First-principles data

RPBE on rescaled r2SCAN geometries run on Mo (Im3̄m), freestanding [110]-oriented nanowire, 1.04 nm in diameter,, periodic cell containing 24 atoms (remark: not checked against measurements) finished: excess energy over the bulk crystal (0 K) = 1.093 eV/atom, excess energy per nominal surface area (0 K) = 2.86 J/m²
HSE06 on r2SCAN geometries run on low-density a-InGaZnO₄ (ρ = 5.53 g/cm³), In atom (bonded to 5 O and 1 H; to 5 O without the defect; 1.94 Å from the defect) at interstitial H (charge -1; as H on metal; nearest metals Zn at 1.8 Å, In at 1.9 Å, Zn at 2.5 Å, Ga at 2.8 Å and In at 3.1 Å) (remark: such values missed their lab check, which had only other elements; a learned potential made the glass; usually not the lowest form at this charge) finished: quadrupole coupling C_Q of ¹¹⁵In = -197 MHz
HSE06 on r2SCAN geometries run on non-crystalline In–Ga–Zn oxide with [In]:[Ga]:[Zn] = 5:1:3, Ga atom (bonded to 4 O; 3.85 Å from the defect) at interstitial H (charge -1; as H on metal; nearest metals In at 1.8 Å, In at 2.3 Å, In at 2.4 Å, Zn at 2.7 Å and In at 3.4 Å) (remark: such values missed their lab check; a learned potential made the glass; usually not the lowest form at this charge; includes a lasting rearrangement of the glass) finished: quadrupole coupling C_Q of ⁷¹Ga = -8.4 MHz
HSE06 run on O on Se's site beside a vacancy of Se across the layer in free-standing monolayer 2H-WSe2 finished: most stable charge with Fermi level in mid gap = 0.00 e, highest stable charge = 0.00 e, lowest stable charge = -1 e
harmonic transition-state theory on rev-vdW-DF2 run on the reaction vtms* → Si(CH3)2(CHCH2)* + CH3* on Cu(111), vtms: vinyltrimethylsilane, SiC5H12 (remark: this method missed its lab check on barriers) finished: log10 of the forward rate constant in s⁻¹ (200 °C) = -2.9, log10 of the forward rate constant in s⁻¹ (300 °C) = -0.3, log10 of the forward rate constant in s⁻¹ (400 °C) = 1.5, log10 of the backward rate constant in s⁻¹ (300 °C, per site at unit coverages) = 2.6, log10 of the reaction probability per collision from the gas (300 °C) = -12.8
HSE06-D3(BJ)//r2SCAN+rVV10 run on H-terminated Si(100)-(2×1), one H per dimer atom, etch step (*Si)2(*SiH)SiF + HF(g) + H2O(g) → (*Si)(*SiH)SiF2 + *SiH + H2O(g) (HF breaking the Si-Si back bond, with H2O as the proton's relay), simulation cell with a 1.18 nm² cross-section parallel to the surface (remark: r2SCAN+rVV10 missed its lab check on barriers; a higher saddle may lie on the way; the saddle covers only a later part of the step) finished: activation barrier (from the adsorbed state) = 1.34 eV, transition-state energy (relative to the separated reactants) = 0.53 eV
HSE06 run on hexagonal GaN, substitutional silicon impurity at the gallium site complexed with a gallium vacancy, charge 0, spin 1, about C1 symmetry, nucleus: N with 3 Ga at 1.91 to 1.93 Å, 3.6 Å from the atom with the most spin (remark: the ground state is unsure) finished: principal ¹⁴N hyperfine value (smallest in size) = -0.65 MHz, principal ¹⁴N hyperfine value (middle in size) = -0.79 MHz, principal ¹⁴N hyperfine value (largest in size) = 57.0 MHz, core-polarization part of the isotropic ¹⁴N hyperfine coupling = -19.6 MHz
r2SCAN run on Ga₂O₃ in the amorphous state, O atom (bonded to 3 Ga; 3.88 Å from the defect) at interstitial H (charge -1; as H on metal; nearest metals Ga at 1.6 Å, Ga at 2.2 Å, Ga at 2.5 Å, Ga at 2.6 Å and Ga at 3.2 Å) (remark: not checked against measurements; a learned potential made the glass; usually not the lowest form at this charge; includes a lasting rearrangement of the glass; without the cell's charged background, about 0.2 eV higher per unit of positive charge; with the core hole its sign may differ) finished: initial-state O 1s binding-energy shift (relative to its element's mean in the defect-free film) = 0.05 eV, initial-state O 1s binding-energy shift (relative to the same atom without the defect) = -0.03 eV
r2SCAN+rVV10 run on amorphous Si₃N₄ (NH₂: 4.3 nm⁻², NH: 4.3 nm⁻²), surface Si atom (bonded to 3 N, and to N of the adsorbate; 1.3 Å below the adsorbate-free surface's top heavy atom) beside intact adsorbed Zr(NMe2)4, coverage = 0.86/nm2 (remark: one small patch, and a learned potential made the glass; the surface is metastable, as it has a lower form; partly dissociated, with a bond stretched by over 18%; a bond of the surface opens) finished: shortest bond length Si-N = 1.71 Å, longest bond length Si-N = 1.75 Å, bond length Si-N (to the adsorbate) = 1.82 Å
ωB97M-V//r2SCAN+rVV10 run on hydroxylated m-ZrO₂(1̄11) slab carrying 4.5 bridging OH per nm², reaction Ru(tmm)(CO)3 → Ru(tmm)(CO)2* + CO (Ru(tmm)(CO)3 = tricarbonyl(trimethylenemethane)ruthenium) at a full inhibitor layer of acetic acid (bound by AcOH + OH* → C2H3O2* + H2O; 4.5 per nm²), less one molecule per cell,, cell footprint 1.33 nm² (remark: not checked against measurements) finished: reaction energy (from the separated reactants to the adsorbed products) = 0.55 eV, reaction energy (from the separated reactants to the separated products) = 0.90 eV
ωB97M-V//ωB97X-D3(BJ) run on gaseous HOI, name: hypoiodous acid (remark: not checked against measurements; spin-contaminated) finished: anion vertical detachment energy = 2.93 eV
vdW-DF2 run on BuSH adsorbed on bare β-Mo2N(001), coverage 0.69 per nm², reacted: split into C4H9S (on Mo) and H (on Mo), 1 S-H bond opened (remark: the same calculation in r2SCAN+rVV10 missed its lab check; the surface is metastable, as it has a lower form; other products may be lower) finished: reactive adsorption energy from the gas (negative if exothermic) = -2.05 eV